First-principles data

Crystal & Symmetry & Method & Result \\
\hline
CsRhO$_{2}$ & C2/m & r2SCAN & calculated E$_{g}$ (direct) 0.07 eV \\
KCoFe3O7 & P3 & r2SCAN+U & formation enthalpy -1.5 eV/atom \\